PBEsol predicts that the (100) surface of HfZrTa2Si2 (I4mm) (9.5 Å film) has a surface energy per unit area of 2.65 J/m^2.

HISS predicts that a neutral Mg vacancy (next to 2 Mg and 6 Zn) in Mg4Zn3 (R-3) (28-atom cell) has a DOS near E_F (about ±0.4 eV) of 0.269 states/eV per atom.

r2SCAN+D4 predicts that MgAgZn (P-6m2, no. 187) has a DOS near E_F (about ±0.4 eV) of 0.254 states/eV per atom.

r2SCAN gives BaScCuSe3 (P21/m) an electron band mass of 0.55 mₑ.

LDA predicts that a neutral I vacancy (site 1 of 2) in a sheet of ZrI2 (36-atom cell) has an IP of 3.78 eV.

BLYP gives ZrTiB4 (P6/mmm, no. 191) (remark: doubtful: it includes the strain energy of another functional's geometry) a formation enthalpy of -0.90 eV/atom.

PBEsol gives a neutral interstitial helium atom (He_i) in LaAg2O4 (I41/a, no. 88) (28-atom cell, from the pure elements) an E_f of 2.12 eV.

SOGGA11 predicts that a neutral interstitial lithium atom (Li_i) in magnesium monosulfide (MgS) (F-43m, no. 216) (54-atom cell, Mg-rich) (remark: doubtful: it includes the strain energy of another functional's geometry) has an E_f of 0.02 eV.